With r2SCAN+rVV10//rev-vdW-DF2, we obtain for H loss from adsorbed H2O to give OH* and H* on Mo(110) after preadsorption of 2.3 C5H5 per nm² (1.75 nm² surface supercell) (remark: the same calculation in rev-vdW-DF2 missed its lab check on clean surfaces' barriers) an activation energy from the adsorbed reactant of 0.35 eV and a reverse Ea relative to isolated adsorbed products of 1.91 eV.
With r²SCAN, we obtain for the Al-Mn pair (Al on Cu's site and Mn on Cu's site) in cubic copper (space group Fm-3m) (cell with 108 lattice sites, actual separation 2.65 Å, nominal site separation 2.53 Å, 4 mutual host neighbours) a μ(Al) of 0.01 μB and a μ(Mn) of 3.86 μB.
Calculations on the reaction N-H* + Hf(NEtMe)4 → N-Hf(NEtMe)3* + HNEtMe (first ligand exchange) on (101)-oriented SiO2 in the α-cristobalite phase with a surface NH2 concentration of 4.9/nm² (surface cell area 1.63 nm²) with HSE06-D3(BJ)//r2SCAN+rVV10 (remark: not checked against measurements; the surface is metastable, as it has a lower form) yield a reactant adsorption energy (negative if bound) of -1.03 eV, a reaction energy with both reactants and products at infinite separation of -0.85 eV, a reaction energy at the most stable site found, from separated reactants to separated products of -1.00 eV, a pre-desorption reaction energy, from separated reactants to adsorbed products of -0.95 eV and a desorption energy of the gaseous product of 0.10 eV.
Calculations on a Ga atom (bonded to 4 O at 1.80 to 1.94 Å) in amorphous In-Ga-Zn oxide (In:Ga:Zn = 4:2:3) (defect-free, quenched sample 3) with HSE06 on r2SCAN geometries (remark: such values missed their lab check; a learned potential made the glass) yield a C_Q(⁷¹Ga) of -23.8 MHz.
Calculations on aqueous-phase Si–Br cleavage through HF attack on a Si(SiH3)3–Br cluster representing silicon after halogen etching (microsolvated by 3 extra waters, 1 mol/L etchant, associative route) with ωB97M-V/SMD//B3LYP-D4 (remark: this method missed its lab check; rough, as its top isn't a saddle) yield a gas-phase electronic contribution to the activation free energy at 25 °C of 149.2 kJ/mol, a continuum solvation term of the activation Gibbs energy ΔG‡ at 25 °C of -102.0 kJ/mol, a contribution of the zero-point energy change to the free energy of activation at 25 °C of -3.3 kJ/mol, a thermal contribution to the activation enthalpy (excluding zero-point energy) at 25 °C of 0.3 kJ/mol and a −TΔS‡ at 25 °C of -3.8 kJ/mol.
With HSE06, we obtain for ordinary Zn–O bond in the vicinity of the interface of amorphous Al2O3 on amorphous InGa3Zn2O8 (0.5 Å into the amorphous InGa3Zn2O8 from interface 2, total charge 0, reaction: among the atoms of Zn-O + H2O, a step that breaks O-Al, Al-O and O-H and forms In-O, O-Al and O-H) (remark: one path at one site in one model; not checked against measurements) a reaction energy of 0.25 eV.
Calculations on the surface reaction CHCCHCHC_ads → CCHCHC_ads + CH_ads over Ni(111) with rev-vdW-DF2 (remark: this method missed its lab check) yield an activation energy from the adsorbed reactant of 1.11 eV.
With r²SCAN, we obtain for polar orthorhombic (Pca21) HfO2 with Ca on 3.12% of the cation sites and compensating vacancies on 1.56% of the O sites ((111) film at -1% biaxial strain, one quasi-random Hf31CaO63 cell, uniform polarization reversal with oxygen crossing the cation planes, through Pbcm) (remark: the same calculation in r2SCAN+rVV10 missed its lab check; real films switch at far lower fields) a forward-switching intrinsic Ec, from the steepest gradient of the energy–polarization path of 20.2 MV/cm and a homogeneous-switching coercive field from the path's steepest slope, backward of 19.6 MV/cm.
With PBEsol (partly with r2SCAN force constants) + T-matrix and Boltzmann transport, we obtain for substitutional magnesium on the gallium site in gallium antimonide-I (net charge -1 per defect, number density 1 x 10^20/cm^3, scattering by free charge carriers excluded) (remark: the same calculation in r2SCAN missed its lab check on dopants that give free carriers; the defect's scattering is probably a little low; the host's gap nearly or wholly closes in this functional) a phonon thermal conductivity at 300 K with defect-induced force-constant changes but no mass difference of 16.6 W m⁻¹ K⁻¹.
With RPBE//rev-vdW-DF2, we obtain for the reaction Ru(C6H6)* + O* → Ru(cyclo[CCHCHCHCHCH])* + OH* on Ru(10-15) (remark: this method puts whole depositions too far uphill) a reaction energy for separately adsorbed reactants and products of 0.60 eV.
With HSE06, we obtain for a titanium vacancy defect in rutile (titanium dioxide) (charge -3, spin 1/2, about C1 symmetry, nucleus: O with 2 Ti at 1.75 to 1.85 Å, 2.8 Å from the atom with the most spin) (remark: this charge is never the stable one) a ¹⁷O principal hyperfine coupling constant (smallest in magnitude) of -0.53 MHz, an oxygen-17 hyperfine interaction tensor eigenvalue with the middle absolute value of -0.76 MHz, a ¹⁷O A-tensor eigenvalue of largest magnitude of -11.0 MHz and a core spin-polarisation contribution to A_iso(¹⁷O) of 3.21 MHz.
With ωB97M-V//ωB97X-D3(BJ), we obtain for dissociative electron ionisation of an isolated WClBr2 molecule into WClBr⁺, atomic bromine and 2 outgoing electrons (remark: not checked against measurements) a 0 K thermochemical limit for the reaction of 11.72 eV.
With HSE06, we obtain for substitutional osmium on the magnesium site in cubic magnesium oxide (space group Fm-3m) (charge-state-specific ground-state geometry) (remark: the supercell may bias an open shell's anisotropy; not checked against measurements) a change in charged-state formation energy at EF = VBM, q = +2, hydrostatic ΔV/V = -1.5% of 84 meV, a change in charged-state formation energy at EF = VBM, q = +2, hydrostatic ΔV/V = +1.5% of -79 meV, a formation energy shift for q = +2 at EF = EV under -2% in-plane biaxial strain on (001), energetically preferred orientation of 247 meV, a formation energy shift for q = +2 at EF = EV under +2% in-plane biaxial strain on (001), energetically preferred orientation of -110 meV, a strain-induced shift in formation energy for the lowest-energy defect orientation, uniaxial stress along [110], -1% strain, q = +2, EF = E_VBM of 98 meV and a strain-induced shift in formation energy for the lowest-energy defect orientation, uniaxial stress along [110], +1% strain, q = +2, EF = E_VBM of 50 meV.
Calculations on an O atom (bonded to 1 In and 3 Zn at 1.94 to 2.14 Å) in amorphous oxide with a metal composition of In:Ga:Zn = 1:1:2 (quenched, defect-free, sample ID 4) with r2SCAN with semicore states (remark: such values missed their lab check; a learned potential made the glass) yield a C_Q(¹⁷O) of -1.45 MHz.
Calculations on an isolated pair of neutral P and Te atoms (lowest electronic state found, the interaction energy over the bare nuclei's repulsion) with scalar-relativistic r2SCAN (remark: not checked against measurements) yield a screening function at r = 0.25 Å of 0.184, a screening function at r = 0.3 Å of 0.147, a screening function at r = 0.35 Å of 0.118, a screening function at r = 0.4 Å of 0.0950, a screening function at r = 0.45 Å of 0.0774 and a screening function at r = 0.5 Å of 0.0641.
With r²SCAN, we obtain for a Ga atom (bonded to 4 O; 3.97 Å from the defect) at an O vacancy (charge 0; the missing O was bonded to 3 In and 1 Ga; nearest metals Ga at 1.6 Å, In at 1.9 Å, In at 2.4 Å, In at 2.5 Å and In at 3.7 Å) in amorphous InGaO_x (In/Ga = 3/1) (remark: such values missed their lab check; a learned potential made the glass) a C_Q(⁷¹Ga) of 29.0 MHz and an electric field gradient asymmetry parameter of 0.86.